Calculated properties

crystal, space group, case, functional, remark, result
P2 V1 W1, Pmc21, -, PBEsol+DMFT, -, maximum dynamically screened moment of a d shell in the paramagnetic state 0.237 Bohr magnetons; largest instantaneous d-shell magnetic moment 1.852 Bohr magnetons; quasiparticle mass renormalisation 1.183
Cr3Si-type V3Ge, -, -, PBEsol+DMFT, -, maximum dynamically screened moment of a d shell in the paramagnetic state 0.317 Bohr magnetons; largest instantaneous d-shell magnetic moment 1.887 Bohr magnetons; quasiparticle mass renormalisation 1.324
Mn1 Pb1 Sc1, P63/mmc, -, PBEsol+DMFT, -, maximum dynamically screened moment of a d shell in the paramagnetic state 3.237 Bohr magnetons; largest instantaneous d-shell magnetic moment 3.434 Bohr magnetons
B4 Ni1 Ti1, Cmmm, -, PBEsol+DMFT, -, maximum dynamically screened moment of a d shell in the paramagnetic state 0.067 Bohr magnetons; largest instantaneous d-shell magnetic moment 1.538 Bohr magnetons; quasiparticle mass renormalisation 1.139
As1 Ni1 Pd1, P-62m, -, PBEsol+DMFT, -, maximum dynamically screened moment of a d shell in the paramagnetic state 0.062 Bohr magnetons; largest instantaneous d-shell magnetic moment 0.990 Bohr magnetons; quasiparticle mass renormalisation 1.218
Mg1 S4 V2, C2/m, -, PBEsol+DMFT, -, maximum dynamically screened moment of a d shell in the paramagnetic state 0.717 Bohr magnetons; largest instantaneous d-shell magnetic moment 1.930 Bohr magnetons; quasiparticle mass renormalisation 1.841
RbRhSe2, R3m, -, PBEsol+DMFT, -, maximum dynamically screened moment of a d shell in the paramagnetic state 0.000 Bohr magnetons; largest instantaneous d-shell magnetic moment 1.166 Bohr magnetons
Pd2Cl3F5, Cm, -, PBEsol+DMFT, -, maximum dynamically screened moment of a d shell in the paramagnetic state 0.041 Bohr magnetons; largest instantaneous d-shell magnetic moment 1.103 Bohr magnetons
CdRh2In, Fm-3m, -, PBEsol+DMFT, -, maximum dynamically screened moment of a d shell in the paramagnetic state 0.053 Bohr magnetons; largest instantaneous d-shell magnetic moment 1.116 Bohr magnetons; quasiparticle mass renormalisation 1.175
B2 Co3 Y1, P6/mmm, -, PBEsol+DMFT, -, maximum dynamically screened moment of a d shell in the paramagnetic state 0.134 Bohr magnetons; largest instantaneous d-shell magnetic moment 1.421 Bohr magnetons; quasiparticle mass renormalisation 1.333
full-Heusler VRu2Si, -, P = 7.5 GPa, PBEsol+DMFT, not the ground state, maximum dynamically screened moment of a d shell in the paramagnetic state 0.670 Bohr magnetons; largest instantaneous d-shell magnetic moment 1.895 Bohr magnetons; quasiparticle mass renormalisation 1.640
full-Heusler MnRh2Sb, Fm-3m, -, PBEsol+DMFT, -, maximum dynamically screened moment of a d shell in the paramagnetic state 3.925 Bohr magnetons; largest instantaneous d-shell magnetic moment 4.019 Bohr magnetons
TaNbCN, Pmma, -, PBEsol+DMFT, -, maximum dynamically screened moment of a d shell in the paramagnetic state 0.058 Bohr magnetons; largest instantaneous d-shell magnetic moment 1.639 Bohr magnetons; quasiparticle mass renormalisation 1.039
Mn2 Sc1 Si2, I4/mmm, -, PBEsol+DMFT, -, maximum dynamically screened moment of a d shell in the paramagnetic state 1.713 Bohr magnetons; largest instantaneous d-shell magnetic moment 2.467 Bohr magnetons
vanadium disulfide, Pa-3, -, PBEsol+DMFT, -, maximum dynamically screened moment of a d shell in the paramagnetic state 2.942 Bohr magnetons; largest instantaneous d-shell magnetic moment 3.114 Bohr magnetons
As1 Pd1 Rh1, P4/nmm, -, PBEsol+DMFT, -, maximum dynamically screened moment of a d shell in the paramagnetic state 0.028 Bohr magnetons; largest instantaneous d-shell magnetic moment 1.204 Bohr magnetons; quasiparticle mass renormalisation 1.066